DFT results

Calculations on a (001) film of TiSi2 (about 8 Å thick, with Zr for the outermost Ti) with PBE yield a density of electronic states g(E) within roughly 0.2 eV on either side of the Fermi level of 0.537 states/eV per atom.
With GLLB-SC, we obtain for titania-II [Pbcn] a calculated direct band gap of 4.763 eV. Experimentally, TiO2 (anatase, I41/amd) has a smallest direct gap of 3.5 eV.
With PBEsol, we obtain for the (100) surface plane of orthorhombic Si₂CGe [Pmn2₁] (10.2 Å thick film) an E_vac − E_VBM of 4.91 eV.
With LDA, we obtain for the (100) surface plane of orthorhombic magnesium germanium nitride [Pna2₁] (13.7 Å thick film) an E_vac − E_CBM of 3.64 eV.
Calculations on S substituting for Cl (next to 1 Mg and 2 Zn) in a sheet of Mg2ZnCl6 (1 in 18) with LDA (remark: doubtful) yield an E_vac − E_CBM of 7.03 eV.
Calculations on tetragonal Pt₆Ag₅Au [I4/mmm] with PET-OMat-S (machine-learned potential) yield a mean atomic volume of 16.6 Å3/atom.
Calculations on orthorhombic HfCoIrSi₂ [Cmme] with PBEsol yield an a-axis lattice constant of 5.473 Å, a cell length b of 9.598 Å, a cell parameter along the c axis of 5.379 Å, a crystallographic density Dx of 11.42 g/cc, a mean nearest-neighbour distance of 2.382 Å and a shortest interatomic distance of 2.227 Å.
With MACE-MPA-0 (machine-learned potential), we obtain for K4ZnCd3O6 [P1] a Voigt–Reuss–Hill shear modulus of 19.32 GPa, a Hill Young's modulus EH of 51.26 GPa, a largest normal-mode wavenumber at the simulation cell's Brillouin-zone center of 511.4 cm-1, an energy of mixing ΔE_mix (reference states: K₂Cd₂O₃ and K₂Zn₂O₃, both in space group P21/c) of 0.833 meV atom⁻¹, a polycrystalline Poisson's ratio ν (Hill average) of 0.326 and a polycrystalline P-wave velocity of 4.212 km s⁻¹.